When trigonal CoS2O6F2 (P-3, trigonal) is calculated with DFT (r2SCAN) (remark: doubtful: it includes the strain energy of another functional's geometry), the heat of formation is -1.57 eV atom⁻¹.
When trigonal MoCo3Si5 (P3m1, trigonal) is calculated with MACE-MPA-0 (machine-learned potential), the GH is 67.59 GPa, the modulus of elasticity (Hill average) is 180.5 GPa, the second-order elastic constant C11 is 278.3 GPa, the second-order elastic constant C12 is 130.2 GPa, the second-order elastic constant C13 is 133.7 GPa and the second-order elastic constant C33 is 292.1 GPa.